{"compound": "clean Ru(0001) surface", "system": "reaction Al(iBu)3 → Al(iBu)2* + iBu* (Al(iBu)3 = triisobutylaluminium) at a full inhibitor layer of aniline (bound by aniline → C6H6N* + ½ H2; 1.9 per nm²), A = 1.57 nm² per cell", "method": "optB88-vdW//r2SCAN+rVV10", "remark": "not checked against measurements; an unconfirmed saddle", "apparent barrier (transition state vs. separated reactants) [eV]": -0.46, "energy barrier with respect to the adsorbed state [eV]": 1.53}
{"compound": "clean W(110) surface", "system": "reaction C4H11Si* → C4H9* + H2Si* at a full inhibitor layer of butylsilane (bound by SiH3(nBu) → SiC4H11* + ½ H2; 4.7 per nm²), A = 1.48 nm² per cell", "method": "rev-vdW-DF2//r2SCAN+rVV10", "remark": "r2SCAN+rVV10 missed its lab check on layers' densities and losses; the products may lie far above their lowest places", "reaction energy to the adsorbed products [eV]": 1.58}
{"compound": "a-HfO₂ slab with 6.7 surface OH per nm²", "system": "reaction O-H* + HfCl4 → O-HfCl3* + HCl at a full inhibitor layer of FC6H4NH2 (bound by FC6H4NH2 + OH* → C6H5NF* + H2O; 3.3 per nm²), less one molecule per cell,, surface cell area 1.19 nm², p = 10 Pa", "method": "transition-state theory on HSE06-D3(BJ)//r2SCAN+rVV10", "remark": "not checked against measurements; one patch of a glass that a learned potential made; with estimated vibrations", "lg(r_net / s⁻¹) per site, competing pathways excluded, T = 150 °C": -8.2, "lg(r_net / s⁻¹) per site, competing pathways excluded, T = 250 °C": -4.2, "lg(r_net / s⁻¹) per site, competing pathways excluded, T = 350 °C": -1.4}
{"compound": "clean Co(0001) surface", "system": "reaction CoCp(CO)2 → Co(C5H5)(CO)* + CO* (CoCp(CO)2 = dicarbonyl(cyclopentadienyl)cobalt) at a full inhibitor layer of (dimethylamino)trimethylsilane (bound by SiMe3(NMe2) → SiC5H14N* + ½ H2; 2.0 per nm²), less one molecule per cell,, A = 1.47 nm² per cell", "method": "r2SCAN+rVV10", "reacting Co-C distance at the transition state (shorter of two) [angstrom]": 1.91, "longer of the two reacting Co-C distances at the TS [angstrom]": 2.35, "saddle-point distance d_TS between the reacting Co atoms [angstrom]": 2.40}
{"compound": "(101) surface of α-cristobalite SiO₂ with 4.9 Si–H bonds per nm²", "system": "reaction Si-H* + HfCp(NMe2)3 → Si-NMe2* + HfH(C5H5)(NMe2)2 (HfCp(NMe2)3 = (cyclopentadienyl)tris(dimethylamido)hafnium), A = 1.63 nm² per cell", "method": "ωB97M-V//r2SCAN+rVV10", "remark": "not checked against measurements", "E(adsorbed products) − E(separated reactants) [eV]": -0.32, "ΔE_rxn (separated reactants → separated products) [eV]": -0.02, "gaseous product desorption energy [eV]": 0.31}
{"compound": "clean Cu(111) surface", "system": "reaction [C6H6N]* + Si(NCO)4 → NCO* + [C6H6N]Si(NCO)3 at a full inhibitor layer of aniline (bound by aniline → C6H6N* + ½ H2; 5.4 per nm²), less one molecule per cell,, A = 1.48 nm² per cell", "method": "r2SCAN+rVV10", "remark": "an inhibitor lifts off the surface, over an unknown barrier; an unconfirmed saddle; its electronic state is in doubt", "reacting Si-N distance at the transition state (shorter of two) [angstrom]": 1.70, "longer of the two reacting Si-N distances at the TS [angstrom]": 2.66, "TS bond length of the reacting N–Cu pair [angstrom]": 5.23}
{"compound": "amorphous MoO3 with 4.1 OH per nm² (a model of molybdenum's native oxide)", "system": "reaction O-H* + Ru(EtCp)2 → O-Ru(EtCp)* + EtCpH (Ru(EtCp)2 = bis(ethylcyclopentadienyl)ruthenium) at a full inhibitor layer of butanethiol (bound by BuSH + OH* → C4H9S* + H2O; 4.1 per nm²), less one molecule per cell,, 1.46 nm² cell", "method": "optB88-vdW//r2SCAN+rVV10", "remark": "not checked against measurements; one patch of a glass that a learned potential made; other bonds change too", "ΔE_rxn (separated reactants → separated products) [eV]": -0.09}
{"compound": "uncovered cubic TaN(100) in a distorted form", "system": "reaction Si(nPr)(OMe)3 → C6H15O3Si* + H* (by C-H scission, on the surface's metal atoms; Si(nPr)(OMe)3 = trimethoxy(propyl)silane), surface cell area 1.54 nm², p = 10 Pa", "method": "transition-state theory on optB88-vdW//r2SCAN+rVV10", "remark": "r2SCAN+rVV10 missed its lab check on sticking probabilities; a structure isn't fully relaxed; its electronic state is in doubt; the ideal slab's distortion is peculiar to this cell", "k_B T² d ln k/dT for the reaction from the adsorbed state at 250 °C [eV]": 1.22, "log10 of the forward rate constant from the adsorbed state (s⁻¹) at 250 °C": -0.1, "decadic logarithm of the reverse reaction rate constant, k in s⁻¹, at 250 °C": -1.1, "base-10 logarithm of the reactive sticking coefficient, 250 °C": 0.0}
{"compound": "a-Al₂O₃ slab with 7.2 surface OH per nm²", "system": "reaction ZnEt2 → ZnEt* + Et* (ZnEt2 = diethylzinc), A = 1.11 nm² per cell", "method": "HSE06-D3(BJ)//r2SCAN+rVV10", "remark": "not checked against measurements; one patch of a glass that a learned potential made; other bonds change too; the slab has a lower form", "E(adsorbed products) − E(separated reactants) [eV]": -0.32}
{"compound": "clean W(110) surface versus an a-HfO₂ surface with 6.7 OH groups per nm²", "system": "initial uptake of tris(methylcyclopentadienyl)yttrium with no inhibitor, precursor partial pressure 10 Pa", "method": "transition-state theory on r2SCAN+rVV10 (no better than guessing on published processes)", "remark": "this method missed its lab check on sticking probabilities; first steps on ideal surfaces, not a film's selectivity; one patch of a glass that a learned potential made; this approach missed its lab check on selectivity; uptake on W(110) may be too high", "log10[uptake rate on W(110) / uptake rate on HfO₂] at 150 °C": 0.0, "log10[uptake rate on W(110) / uptake rate on HfO₂] at 250 °C": 0.0, "log10[uptake rate on W(110) / uptake rate on HfO₂] at 350 °C": 0.0}
{"compound": "wurtzite CoO(0001) with 5.7 bridging OH per nm² (a model of cobalt's native oxide)", "system": "reaction O-[C6H11]* + MoO2Cl2 → O-MoOCl2(O[C6H11])* at a full inhibitor layer of 3-hexyne (bound by hexyne + H* → C6H11*; 2.8 per nm²), less one molecule per cell,, 1.40 nm² cell", "method": "r2SCAN+rVV10", "remark": "an unconfirmed saddle; its electronic state is in doubt", "Bader atomic charge of the C atom taking part in the reaction, at the transition state [e]": 0.74, "Bader atomic charge of the Mo atom taking part in the reaction, at the transition state [e]": 2.31}
{"compound": "bare TiN(100)", "system": "reaction Y(MeCp)3 → Y(MeCp)2* + MeCp* (Y(MeCp)3 = tris(methylcyclopentadienyl)yttrium) at a full inhibitor layer of butanethiol (bound by BuSH → C4H9S* + ½ H2; 5.6 per nm²), 1.78 nm² cell, gas at 10 Pa", "method": "transition-state theory on r2SCAN+rVV10", "remark": "not checked against measurements; a structure isn't fully relaxed; a surface atom is drawn up, over an unknown barrier; from a constrained structure, not a true saddle; its electronic state is in doubt; the reference layer relaxed to a lower form; with estimated vibrations", "log10 of the prefactor of the reaction from the adsorbed state in s⁻¹ at 250 °C": 12.0, "log10 of the forward rate constant from the adsorbed state (s⁻¹) at 250 °C": -66.2}
{"compound": "NiAl(110) (clean surface)", "system": "reaction BuSH → SH* + C4H9* (BuSH = butanethiol), A = 0.92 nm² per cell", "method": "rev-vdW-DF2//r2SCAN+rVV10", "remark": "r2SCAN+rVV10 missed its lab check on barriers", "energy barrier with respect to the adsorbed state [eV]": 1.06, "apparent barrier (transition state vs. separated reactants) [eV]": 0.23}
{"compound": "clean Mo(110) surface", "system": "reaction MoO2Cl2 → MoOCl2* + O* at a full inhibitor layer of CF3C2H4SH (bound by CF3C2H4SH → C3H4SF3* + ½ H2; 5.9 per nm²), less one molecule per cell,, surface cell area 1.54 nm², p = 10 Pa", "method": "transition-state theory on r2SCAN+rVV10", "remark": "not checked against measurements; from a constrained structure, not a true saddle; other bonds change too; the inhibitors move aside, over an unknown barrier; the reference layer relaxed to a lower form; the top may be a constrained point on the way into the layer; with estimated vibrations", "lg(r_net / s⁻¹) per site, competing pathways excluded, T = 250 °C": -5.4, "lg(r_net / s⁻¹) per site, competing pathways excluded, T = 400 °C": -4.3, "lg(r_net / s⁻¹) per site, competing pathways excluded, T = 550 °C": -3.6}
{"compound": "hydroxylated (1̄11) surface of monoclinic ZrO₂, with 4.5 bridging OH groups per nm²", "system": "reaction MoCl5 → MoCl4* + Cl* at a full inhibitor layer of ethanol (bound by EtOH + OH* → C2H5O* + H2O; 4.5 per nm²), less one molecule per cell,, A = 1.33 nm² per cell", "method": "HSE06-D3(BJ)//r2SCAN+rVV10", "remark": "not checked against measurements; in the adsorbed product the ligand only bridges to the surface; other bonds change too", "E(adsorbed products) − E(separated reactants) [eV]": -3.23}
{"compound": "non-crystalline RuO₂ skin on Ru(0001) carrying 3.8 OH groups per nm² (native oxide of ruthenium, modelled)", "system": "reaction O-H* + MoO2Br2 → O-MoOBr2(OH)*, A = 1.57 nm² per cell", "method": "RPBE//r2SCAN+rVV10", "remark": "r2SCAN+rVV10 missed its lab check on barriers; a structure isn't fully relaxed; its electronic state is in doubt; one patch of a glass that a learned potential made; other bonds change too", "apparent barrier (transition state vs. separated reactants) [eV]": 1.38}
{"compound": "amorphous Ta2O5 with 4.7 OH per nm², carrying the product of Ru(PhEt)(Et-chd) → RuC8H12* + C8H10* (and then C8H10 leaves to the gas)", "system": "reaction Ru(Et-chd)* + H2 → Ru(H2)* + Et-chd (with the co-reactant's H-H bond parted), A = 1.27 nm² per cell", "method": "r2SCAN+rVV10", "remark": "not checked against measurements; a barrierless path may exist; a higher saddle may lie on the way; a lower path may exist; includes a rearrangement of the surface; one patch of a glass that a learned potential made; the precursor's own reaction is doubtful; the slab has a lower form", "energy barrier with respect to the adsorbed state [eV]": 1.32}